Computed values

PBEsol+DMFT predicts that titanium at the scandium position in ScCuZnAl (F-43m, No. 216) (sublattice concentration 1/8) has a largest persistent d-electron local moment in the paramagnet of 0.163 Bohr magnetons and a max. d-shell μ_inst of 1.692 Bohr magnetons.
PBEsol+DMFT gives ruthenium at the silicon position in stannite Cu2HgSiTe4 (sublattice concentration 1/5) a largest persistent d-electron local moment in the paramagnet of 0.038 Bohr magnetons and a max. d-shell μ_inst of 1.406 Bohr magnetons.